DFT results

crystal, space group, system, theory, volume [Å³/atom]
AgCuHgSiSe4, I-4, -, HSE06, 24
NbTe4Ti2, "C2/m, no. 12", -, PBEsol, 23
Co2GeSiTa2, "Pm, no. 6", -, r2SCAN+rVV10, 14
Hg6S3Se2Te, "R3m, no. 160", -, r2SCAN, 29
As2Ga3In2Sb3, "R3m, no. 160", +0.8% biaxial strain parallel to (0001), r2SCAN, 29
C2Ge3Si3, "Pm, no. 6", +1% biaxial strain parallel to (001), PBEsol, 16
Sc3Sn2N4, R-3m, -, PET-OMAD-S (machine-learned potential), 16
As4GeSTe6, "P-3m1, no. 164", +0.5% biaxial strain parallel to (0001), rev-vdW-DF2, 27
Cu5Ta, "C2/m, no. 12", -, r2SCAN+rVV10, 13
K2NaGeOF5, I4mm, +1.5% biaxial strain in the (110) plane, MACE-MPA-0+D3(BJ) (machine-learned potential), 15
AlFe2O6Ti, "P4/mmm, no. 123", -, SevenNet-l3i5 (machine-learned potential), 11
tripotassium hexafluoroaluminate, "I4/m, no. 87", -, PBEsol+D3(BJ), 15